Calculated properties

crystal & system & method & remark & electronic reaction energy [eV] & reaction free energy with each gas at 1 bar (200 °C) [eV] & reaction free energy with each gas at 1 bar (300 °C) [eV] & reaction free energy with each gas at 1 bar (400 °C) [eV] \\
\hline
the reaction Mo(s) + MoO2I2(g) → MoI2(s) + MoO2(s) & - & optB88-vdW//rev-vdW-DF2 & this method missed its lab check, putting depositions too far uphill & -2.95 & -1.74 & -1.50 & -1.27 \\
heterogeneous reaction MoO₂Cl₂(gas) + 2 Si₂Cl₆(gas) + 5 H₂(gas) → MoSi₂(solid) + 2 SiCl₃OH(gas) + 8 HCl(gas) & - & r2SCAN+rVV10//rev-vdW-DF2 & this method missed its lab check, putting depositions too far uphill & 1.34 & -0.03 & -0.35 & -0.67 \\
reaction 4/3 AlH3(N(CH3)3)(g) + 1/2 [RhCl(CO)2]2(g) → RhAl(s) + 1/3 AlCl3(g) + 4/3 N(CH3)3(g) + 2 CO(g) + 2 H2(g) & - & RPBE//rev-vdW-DF2 & this method missed its lab check, putting depositions too far uphill & -1.70 & -4.23 & -4.71 & -5.19 \\
Ni(PF₃)₄(g) + SiH₂Cl₂(g) → NiSi(s) + 4 PF₃(g) + 2 HCl(g) & - & RPBE//rev-vdW-DF2 & this method missed its lab check, putting depositions too far uphill & 1.94 & -1.14 & -1.72 & -2.29 \\
reaction MoOF4(g) + 3 CH3CH2OH(g) → Mo(s) + 3 CH3CHO(g) + H2O(g) + 4 HF(g) & - & RPBE//rev-vdW-DF2 & this method missed its lab check, putting depositions too far uphill & 3.58 & 0.44 & -0.14 & -0.72 \\
the reaction Ru(acac)3(g) + 1/3 Si3H8(g) → RuSi(s) + 17/6 CH3CHO(g) + 37/12 C2H4(g) + 19/6 CO(g) & acac: acetylacetonate & r2SCAN+rVV10//rev-vdW-DF2 & this method missed its lab check, putting depositions too far uphill & 5.44 & -1.06 & -2.30 & -3.53 \\
reaction RhH(CO)4(g) + 4 O3(g) → Rh(s) + 4 CO2(g) + 1/2 H2(g) + 4 O2(g) & - & rev-vdW-DF2 & this method missed its lab check, putting depositions too far uphill & -15.74 & -17.49 & -17.88 & -18.25 \\
reaction TiCl₄(g) + 2 Si₂H₆(g) → TiSi₂(s) + 2 SiCl₂(g) + 6 H₂(g), per TiCl₄ consumed & - & r2SCAN+rVV10//rev-vdW-DF2 & this method missed its lab check, putting depositions too far uphill & 2.93 & -0.06 & -0.61 & -1.18 \\
reaction WCl5(g) + 9 SiH3Cl(g) → WSi2(s) + 7 SiCl2(g) + 27/2 H2(g) & - & r2SCAN+rVV10//rev-vdW-DF2 & this method missed its lab check, putting depositions too far uphill & 7.12 & 0.27 & -1.00 & -2.27 \\
reaction Ni(Me-amd)2(g) + 2 SiH3N(CH3)2(g) → NiSi2(s) + 2 HMe-amd(g) + 2 CH3NCH2(g) + 3 H2(g) & HMe-amd: N,N'-dimethylacetamidine, Me-amd: N,N'-dimethylacetamidinate & rev-vdW-DF2 & this method missed its lab check, putting depositions too far uphill & 0.19 & -2.47 & -2.97 & -3.47 \\
reaction 7 Al(CH3CH(CH2)CH3)3(g) + TiF4(g) → Al3Ti(s) + 4 Al(CH3CH(CH2)CH3)2F(g) + 13 CH3C(CH2)CH3(g) + 13/2 H2(g) & - & RPBE//rev-vdW-DF2 & this method missed its lab check, putting depositions too far uphill & 4.51 & -8.42 & -10.74 & -13.05 \\
reaction 12 TiAl(s) + Al(CH3)2Cl(g) → 13/2 TiAl2(s) + 1/2 TiCl2(s) + 3 TiH2(s) + 2 TiC(s) & - & r2SCAN+rVV10//rev-vdW-DF2 & this method missed its lab check, putting depositions too far uphill & -7.45 & -6.08 & -5.72 & -5.37 \\